- NbNiSi (space group P4/nmm): DFT-PBEsol formation energy -0.76 eV per atom
- tetragonal As<sub>2</sub>CuIn<sub>3</sub>S<sub>2</sub> (space group #115): SevenNet-l3i5 (machine-learned potential) formation energy -0.34 eV per atom
- La2PdZnO6 (space group R-3): DFT-HSE06 formation energy -2.28 eV per atom
- rhombohedral BaF<sub>6</sub>Ir (space group #166): DFT (LDA) formation energy -2.89 eV per atom
- monoclinic CdMgSSe<sub>2</sub>Zn (space group #9): DFT-HSE06 formation energy -1.04 eV per atom
- Sc5Ru (space group C2/m): DFT-PBEsol formation energy -0.21 eV per atom
- AgAsO3 (space group C2/m): DFT-PBEsol formation energy -0.91 eV per atom
- monoclinic Lu<sub>4</sub>N<sub>2</sub>O<sub>3</sub> (space group #12): DFT-r2SCAN formation energy -2.83 eV per atom
- tetragonal HfIn<sub>2</sub>Zn<sub>2</sub>Zr<sub>3</sub> (space group #107): PET-OMAD-S (machine-learned potential) formation energy -0.32 eV per atom
- monoclinic C<sub>3</sub>GePbSi<sub>2</sub>Sn (space group #8): DFT-r2SCAN formation energy 0.59 eV per atom
- monoclinic Ag<sub>2</sub>AsBiO<sub>6</sub> (space group #5): SevenNet-0 (machine-learned potential) formation energy -0.75 eV per atom
- rhombohedral GeO<sub>3</sub>Sn (space group #148): r²SCAN+rVV10 formation energy -1.72 eV per atom